Simulation summary

K2WO4 (Fd-3m, #227) / DFT-PBEsol / directionally averaged hole effective mass (harmonic mean): 2.890 m_e / VRH shear modulus G: 21.28 GPa / polycrystalline Young's modulus (Hill): 54.84 GPa / stiffness matrix element C11: 85.36 GPa / stiffness matrix element C12: 22.13 GPa
Cs2RbRhCl6 (Fm-3m, #225), shear strain of +3% between the [110] and [001] directions / DFT-PBEsol / strain energy: 0.260 meV per atom / shear stress τ: 0.089 GPa